Computed values

HSE06 gives 2H-tin(IV) sulfide (P-3m1) (at p = 6 GPa) a calculated band gap of 1.39 eV. In the lab, SnS2 (hexagonal, P-3m1) at ambient pressure shows a band gap of 2.22 eV (300 K). PBE+D3(BJ) gives CaPbPI (Pmm2) a calculated band gap of 0.00 eV. GW (G₀W₀@PBE) gives LiAgS (F-43m) a calculated band gap of 1.15 eV. PBE0 predicts that CuInF4 (C2/m) (remark: doubtful: the step to a band edge, which was taken from another method's bands, may not hold here) has a calculated band gap of 1.41 eV. PBEsol predicts that tetragonal AlTaO4 (aluminium tantalate) (P-4m2) (at p = 4 GPa) has a calculated band gap of 3.05 eV. r²SCAN gives beta′-AgZn (Pm-3m) (-1% biaxial strain in the (001) plane) a calculated band gap of 0.00 eV. Experimentally, unstrained AgZn (phase not stated) has a band gap of 0 eV (metallic, no gap). r²SCAN+D3(BJ) gives trigonal ordered AlP0.5As0.5 (P3m1) a calculated band gap of 1.57 eV. PBEsol gives trigonal GaAlAsP3 (P3m1) a calculated band gap of 0.00 eV. r²SCAN0 gives orthorhombic LiScSTe (Pmm2) (under biaxial strain of -1% in the (001) plane) (remark: doubtful: the step to a band edge, which was taken from another method's bands, may not hold here) a calculated band gap of 1.52 eV. LDA gives orthorhombic CoSb2 (cobalt diantimonide) (Pnnm) a calculated band gap of 0.00 eV. When CoSb2 (P21/c) is measured, the band gap is 0.17 eV (thermal gap). PBE0@PBE gives monoclinic Mg2GaAl3O8 (Cm) a calculated band gap of 5.84 eV. GW (G₀W₀@PBE) gives trigonal ordered Ga0.5Al0.5N (P3m1) (+1% biaxial strain in (0001), no Poisson relaxation) a calculated band gap of 4.01 eV. HSE06@PBE predicts that triclinic ordered InSe0.25S0.75 (P1) (+1.5% biaxial strain in (001), no Poisson relaxation) has a calculated band gap of 1.87 eV. PBEsol gives tetragonal Ba2TiPbO6 (P4/mmm) (remark: doubtful: two programs disagree under PBEsol) a calculated band gap of 0.90 eV. HSE06@PBE gives a 2D slab of GeS (germanium monosulfide) (uniaxial strain of -0.75% parallel to the shortest primitive vector) a calculated band gap of 2.52 eV. PBEsol predicts that a 2D slab of FeCoO4 has a calculated band gap of 0.00 eV.